Computed values

With r2SCAN+U, we obtain for Tc2WO6 (space group P42/mnm) an atomic volume of 11.3 Å^3/atom.
Calculations on SnNi3O5 (space group P-31m) with r2SCAN+U+rVV10 yield an atomic volume of 13.7 Å^3/atom.
With r2SCAN, we obtain for ZnRu2Ba2Sb4 (space group P-4m2) a volumetric mass density of 7.09 g/cc, an E_coh per atom of 3.72 eV per atom and a DOS(E_F) of 0.387 per eV per atom.
With r2SCAN, we obtain for GaSi5 (space group P-3m1) a volumetric mass density of 2.90 g/cc, an energy relative to the most stable decomposition products of 26 meV/atom and a DOS(E_F) of 0.06 per eV per atom.